platinum silicide (PtSi) (space group Pnma, orthorhombic), free-standing [001] NW (diameter 0.62 nm), 12 atoms per repeat, as Pt6Si6 by r²SCAN (remark: this method missed its lab check on elements' work functions; partly reconstructed from the ideal cut; counted from a Fermi level inside its gap) -> Φ 4.80 eV
epitaxial Ru strained to the in-plane lattice of Ag(100), 1 monolayer by r²SCAN+rVV10 -> electron work function 4.59 eV, shortest bond from the contact layer to a substrate Ag atom 2.82 Å, average Bader charge of the first-layer atoms 0.03 e, top-layer spin magnetic moment per atom (Hirshfeld, absolute value) 2.27 μ_B, d-band center (εd) of the topmost layer relative to EF -1.07 eV